{"formula": "θ-aluminum oxide", "sg": "C2/m", "case": "+1% [001] uniaxial strain", "xc": "PBE", "computed band gap [eV]": 4.31, "lab value": "unstrained Al2O3 (θ, C2/m): band gap = 7.4 eV"}
{"formula": "monoclinic CdCoO3", "sg": "C2/c", "xc": "SevenNet-l3i5 (machine-learned potential)", "bulk modulus B0 [GPa]": 117}
{"formula": "orthorhombic ordered W0.75Mo0.25SSe", "sg": "Pmm2", "case": "+2% biaxial strain parallel to (010), zero out-of-plane strain", "xc": "GFN1-xTB (tight binding)", "computed band gap [eV]": 1.00}
{"formula": "Pt3TeSe5", "sg": "P3m1", "case": "+2.4% biaxial strain in the (0001) plane, other dimensions held", "xc": "rev-vdW-DF2", "computed band gap [eV]": 0.00}
{"formula": "orthorhombic Fe5Ni3", "sg": "Cmmm", "xc": "PBE", "DOS near EF (about ±0.2 eV) [states/eV per atom]": 0.812, "spin polarisation of the electronic states near the Fermi level [%]": -53.35, "maximum spin magnetic moment on a single atom [μB]": 2.679}
{"formula": "hexagonal close-packed tantalum metal", "xc": "r²SCAN", "DOS near EF (about ±0.2 eV) [states/eV per atom]": 1.232, "⟨vF⟩ [10⁵ m/s]": 5.007}
{"formula": "monoclinic ordered Hf0.75Zr0.25S1.75Se0.25", "sg": "Cm", "case": "-2.4% [010] uniaxial strain", "xc": "PET-OMat-S+D3(BJ) (machine-learned potential)", "V/N [Å3/atom]": 21.6}
{"formula": "tetragonal AlAsIn2N4", "sg": "I-4", "xc": "PBEsol", "remark": "doubtful: the gap is so narrow that the bands may be inverted", "harmonic average of the effective mass of holes over crystal directions [m_0]": 1.463}
{"formula": "orthorhombic Hg2Te3Zn", "sg": "Imm2", "case": "+3% [010] uniaxial strain", "xc": "Stillinger-Weber (force field)", "V/N [Å3/atom]": 32.1}
{"formula": "orthorhombic Si2TaZr", "sg": "Pmmm", "case": "at 16 GPa", "xc": "PBE", "DOS near EF (about ±0.2 eV) [states/eV per atom]": 0.520}
{"formula": "rhombohedral CuIr", "sg": "R-3m", "case": "initially C2/m", "xc": "WC", "remark": "doubtful: it includes the strain energy of another functional's geometry", "E − E(CuPt-type) [meV atom⁻¹]": -10.11}
{"formula": "tetragonal AlFeLa2O6", "sg": "I4/m", "xc": "PBE", "remark": "doubtful: the run may have ended in a false, metastable or unconverged electronic or spin state", "DOS near EF (about ±0.2 eV) [states/eV per atom]": 0.844, "spin polarisation of the electronic states near the Fermi level [%]": -38.80, "maximum spin magnetic moment on a single atom [μB]": 2.313}
{"formula": "hexagonal O3ScY", "sg": "P63/mmc", "case": "at 9 GPa", "xc": "PBE", "V/N [Å3/atom]": 13.5}
{"formula": "Sr2ZrPbO6", "sg": "P4/mmm", "xc": "WC", "remark": "doubtful", "harmonic average of the effective mass of holes over crystal directions [m_0]": 1.226}
{"formula": "tetragonal MgO4Sn3", "sg": "P4mm", "case": "at 4 GPa", "xc": "PBE+D3(BJ)", "computed band gap [eV]": 0.43}
{"formula": "rhombohedral AuPd", "sg": "R-3m", "case": "biaxial ε∥ = +1%, (0001) plane", "xc": "vdW-DF-cx", "V/N [Å3/atom]": 16.2}